CrRu2Zn in P4/mmm
functional: MACE-MPA-0 (machine-learned potential)
volume per atom: 13.4 Å^3/atom

MgSc2Ir, (110) film, about 9 Å thick (on the ordered crystal's own axes), with Co for the outermost Ir
functional: HISS
calculated bandgap: 0.00 eV

NbSn5 in Pmma, Ti substituting for Nb, 1 in 4
functional: DFT-PBEsol
DOS within ~0.4 eV of E_F: 0.488 states/eV per atom

SrPd2Sb in Pnma, (100) facet, 11.6 Å thin film
functional: TM
vacuum work function: 4.16 eV

AlAs (aluminum arsenide), neutral aluminum antisite on the arsenic site, 32-atom cell, Al-rich growth conditions
functional: DFT-PBEsol
remark: doubtful: the cell isn't fully relaxed
ΔE_f: 2.99 eV

Mn2NiO8 in P-3
functional: r²SCAN+rVV10
harmonic mean of the directional hole effective masses: 1.557 m_0
largest on-site spin moment: 1.492 μB

Ti2Co3Al3 in P4mm, Zn substituting for Al (12-fold site), 1 in 12
functional: MACE-MPA-0 (machine-learned potential)
energy of substitution: 0.43 eV

Mg2YAu in Cmcm
functional: DFT-r2SCAN
volume per atom: 22.7 Å^3/atom